We ran r2SCAN on LaMg8Al4 (I4/mmm) and found that its L* is 90, its CIE 1976 a* coordinate is 0.00, its b* value is 1 and its C*_ab is 1.
We ran r2SCAN on trigonal intermetallic PdAgSn2 (P-3m1, No. 164) and found that its L* is 89, its CIE 1976 a* coordinate is 1, its b* value is 2 and its C*_ab is 2.
We ran r2SCAN on monoclinic calcium silver silicide Ca2AgSi (P2_1/m, No. 11) and found that its L* is 78, its CIE 1976 a* coordinate is 0.00, its b* value is 8 and its C*_ab is 8.
We ran r2SCAN+rVV10 on monoclinic francium palladium telluride FrPdTe (C2/m, No. 12) and found that its L* is 49, its CIE 1976 a* coordinate is 11, its b* value is -9 and its C*_ab is 14.
When trigonal GeSb4Te4 (P-3m1, No. 164) is calculated with r2SCAN+rVV10, the L* is 89, the CIE 1976 a* coordinate is 0.00, the b* value is -3 and the C*_ab is 3.
When rhombohedral rubidium yttrium zinc fluoride Rb2YZn3F12 (R-3m, No. 166) is calculated with r2SCAN, the L* is 15, the CIE 1976 a* coordinate is 3, the b* value is 2 and the C*_ab is 3.
When orthorhombic intermetallic SrCa3Pd (Amm2, No. 38) is calculated with r2SCAN, the L* is 85, the CIE 1976 a* coordinate is 0.00, the b* value is 14 and the C*_ab is 14.
When cubic calcium copper oxide CaCu6O8 (Fm-3m, No. 225) is calculated with r2SCAN, the L* is 53, the CIE 1976 a* coordinate is 10, the b* value is -11 and the C*_ab is 15.
When orthorhombic niobium molybdenum boride NbMoB3 (Cmcm, No. 63) is calculated with r2SCAN, the L* is 83, the CIE 1976 a* coordinate is 2, the b* value is 10 and the C*_ab is 10.
We ran r2SCAN on VMnAl (I4mm) and found that its L* is 77, its CIE 1976 a* coordinate is 1, its b* value is -1 and its C*_ab is 1.
When monoclinic intermetallic Sr3Au2Al4 (C2/m, No. 12) is calculated with r2SCAN, the L* is 79, the CIE 1976 a* coordinate is 1, the b* value is 6 and the C*_ab is 6.
When tetragonal intermetallic Sr2CaMg3 (P4/mmm, No. 123) is calculated with r2SCAN, the L* is 82, the CIE 1976 a* coordinate is -6, the b* value is 2 and the C*_ab is 7.
We ran r2SCAN on tetragonal intermetallic ScNb4Ru5 (P4/mmm, No. 123) and found that its L* is 79, its CIE 1976 a* coordinate is -1, its b* value is -5 and its C*_ab is 5.
We ran r2SCAN on SrIn2Al2 (I4/mmm) and found that its L* is 82, its CIE 1976 a* coordinate is -1, its b* value is -2 and its C*_ab is 2.
When Sc4Sb3As (Cmmm) is calculated with r2SCAN, the L* is 71, the CIE 1976 a* coordinate is 3, the b* value is -4 and the C*_ab is 5.
We ran r2SCAN on tetragonal lanthanum magnesium iridium silicide La2MgIr3Si4 (P-4m2, No. 115) and found that its L* is 74, its CIE 1976 a* coordinate is 1, its b* value is 9 and its C*_ab is 9.
We ran r2SCAN on La2Ag3Al (Cm) and found that its L* is 81, its CIE 1976 a* coordinate is 0.00, its b* value is 8 and its C*_ab is 8.
We ran r2SCAN on tetragonal intermetallic V5Mo4Au (P4/mmm, No. 123) and found that its L* is 82, its CIE 1976 a* coordinate is 0.00, its b* value is 3 and its C*_ab is 3.
When rhombohedral intermetallic Y3Cu2Zn7 (R-3m, No. 166) is calculated with r2SCAN, the L* is 80, the CIE 1976 a* coordinate is 3, the b* value is 26 and the C*_ab is 26.
We ran r2SCAN+rVV10 on orthorhombic protactinium selenide PaSe5 (Cmcm, No. 63) and found that its L* is 62, its CIE 1976 a* coordinate is 0.00, its b* value is -5 and its C*_ab is 5.
We ran r2SCAN on tetragonal intermetallic MgHf4Ru5 (P4/mmm, No. 123) and found that its L* is 74, its CIE 1976 a* coordinate is 4, its b* value is 0.00 and its C*_ab is 4.
We ran r2SCAN on monoclinic intermetallic Mg3Rh2Ga4 (C2/m, No. 12) and found that its L* is 76, its CIE 1976 a* coordinate is 2, its b* value is 4 and its C*_ab is 4.
When CaAs (P63/mmc) is calculated with r2SCAN+rVV10, the L* is 67, the CIE 1976 a* coordinate is 9, the b* value is -6 and the C*_ab is 10.
We ran r2SCAN on cubic intermetallic CuAu (Pm-3m, No. 221) and found that its L* is 86, its CIE 1976 a* coordinate is 2, its b* value is 13 and its C*_ab is 13.